DFT results

| Compound | Symmetry | Functional | Median energy of the optical transitions [eV] |
|---|---|---|---|
| C2H3AuClN | P21/m | TASK | 9.882 |